{"compound": "Sc₄AgCu", "space_group": "P4/mmm", "system": "(110) facet, 6.9 Å film", "method": "DFT-r2SCAN", "surface energy [J/m²]": 1.24}
{"compound": "TaPt", "space_group": "Cmcm", "system": "(110) facet, 8.1 Å film", "method": "DFT-PBEsol", "surface energy [J/m²]": 2.34}
{"compound": "BaCa₂Au₂", "space_group": "Cmc2₁", "system": "(110) facet, 8.3 Å film", "method": "DFT (LDA)", "remark": "doubtful: it includes the strain energy of another functional's geometry", "surface energy [J/m²]": 0.78}
{"compound": "Ca3NiAl3Si2", "space_group": "P-62m", "system": "(10-10) surface, 17.7 Å film", "method": "DFT-PBEsol", "surface energy [J/m²]": 1.18}
{"compound": "Nb₂Mo₃", "space_group": "C2/m", "system": "(100) facet, 12.9 Å film", "method": "PET-OMat-S (machine-learned potential)", "surface energy [J/m²]": 2.53}
{"compound": "ScCo₆Ge₆", "space_group": "P6/mmm", "system": "(101̄1) facet, 7.5 Å film", "method": "r2SCAN+rVV10", "remark": "doubtful: it includes the strain energy of another functional's geometry", "surface energy [J/m²]": 1.97}
{"compound": "K2NiF4-type C2S", "system": "(100) facet, 8.9 Å film", "method": "PET-OMat-S (machine-learned potential)", "surface energy [J/m²]": 1.13}
{"compound": "Pt₃Ag₂", "space_group": "I4/mmm", "system": "(101) facet, 8.3 Å film", "method": "GAM", "remark": "doubtful: it includes the strain energy of another functional's geometry", "surface energy [J/m²]": 1.19}
{"compound": "Ti6Pb2O", "space_group": "P-3m1", "system": "(10-10) surface, 20.6 Å film", "method": "DFT (LDA)", "remark": "doubtful: it includes the strain energy of another functional's geometry", "surface energy [J/m²]": 1.62}
{"compound": "RbIO3", "space_group": "Pmn21", "system": "(110) surface, 10.9 Å film", "method": "DFT-HSE06", "surface energy [J/m²]": 0.21}
{"compound": "strontium zincate", "space_group": "P3₁21", "system": "(101̄0) facet, 6.5 Å film", "method": "DFT-PBEsol", "surface energy [J/m²]": 0.97}
{"compound": "Ti₄C₂O", "space_group": "C2/m", "system": "(001) facet, 4.6 Å film", "method": "DFT-PBEsol", "surface energy [J/m²]": 2.32}
{"compound": "ordered Mg₀.₅Zn₀.₅Ag", "space_group": "Fm3̄m", "system": "(110) facet, 6.8 Å film", "method": "vdW-DF3-opt2", "remark": "doubtful: it includes the strain energy of another functional's geometry", "surface energy [J/m²]": 1.00}
{"compound": "Au₅Cu", "space_group": "Amm2", "system": "(010) facet, 4.3 Å film", "method": "DFT-HSE06", "remark": "doubtful: it includes the strain energy of another functional's geometry", "surface energy [J/m²]": 1.05}
{"compound": "Ti₂ZnAl", "space_group": "P4/mmm", "system": "(110) facet, 3.9 Å film", "method": "DFT-HSE06", "remark": "doubtful: it includes the strain energy of another functional's geometry", "surface energy [J/m²]": 1.82}
{"compound": "Sc₂GeS", "space_group": "R3̄m", "system": "(101̄0) facet, 5.4 Å film", "method": "PET-OMat-S (machine-learned potential)", "surface energy [J/m²]": 1.37}